We ran r2SCAN on the (010) TiRuO4 surface (space group Cmmm) (t_film = 13.3 Å) (remark: doubtful: it includes the strain energy of another functional's geometry) and found that its surface formation energy is 0.68 J/m².

We ran LDA on a neutral Li_i center in β-GaS (32-atom host supercell, Ga-rich regime) (remark: doubtful: it includes the strain energy of another functional's geometry) and found that its ΔEf is -0.57 eV.

We ran LDA on a neutral Au_Cu center in CuAuSn (space group I4/mmm) (30-atom cell, μi = μi(pure element)) (remark: doubtful: it includes the strain energy of another functional's geometry) and found that its ΔEf is 0.06 eV.

We ran PBE on the (110) PtInGa surface (space group F-43m) (t_film = 10.9 Å) and found that its workfunction is 4.36 eV.

When a neutral As-on-Sb antisite (site 1 of 3) in Ga4AsSb3 (space group P3m1) (32-atom cell, from the pure elements) is calculated with PET-OMat-S (machine-learned potential), the ΔEf is -0.29 eV.

We ran r2SCAN on the (11-20) surface of Sn2GeSi (space group R3m) (4.2 Å film, hydrogen-capped) and found that its E_vac − E_VBM is 5.14 eV.

We ran LDA on a Se_N center (site 2 of 2) in delta-MoN (space group P6_3mc) (dopant: Se, 12.5%) and found that its electronic DOS in a window of about ±0.4 eV centered on the Fermi energy is 0.428 states/eV per atom.

We ran PBE on a neutral O interstitial in Ga5ScN6 (space group R3) (24-atom cell) and found that its calculated widest DOS gap near the Fermi level EF is 1.963 eV and its calculated HOMO-LUMO gap is 1.963 eV.

We ran PET-MAD-S 1.6 (machine-learned potential) on Nb2AsP (space group Cm) and found that its formation energy per atom is -0.95 eV per atom.

We ran LAK on Sr3CdIn2Al6Sb3 (space group P31m) (remark: doubtful: it includes the strain energy of another functional's geometry) and found that its mixing enthalpy with respect to P3m1 SrInAl2Sb and P3m1 SrCdAl2Sb is 0.650 meV/atom.

We ran r2SCAN on a Sb_Se center (next to 1 Hg and 3 Mg) in ordered Hg0.5Mg0.5Se (space group P6_3mc) (substituted fraction x = 1/16) (remark: doubtful: the moment doesn't fit the electron count, so bands are partly filled on this k-mesh) and found that its total magnetization of the cell is 0.781 μ_B and its maximum atom-resolved spin moment is 0.212 μ_B.

When Al3Ga3PN5 (space group P1) is calculated with r2SCAN (remark: doubtful: it includes the strain energy of another functional's geometry), the mixing enthalpy with respect to Cm Ga6PN5 and Cm Al6PN5 is 3.726 meV/atom.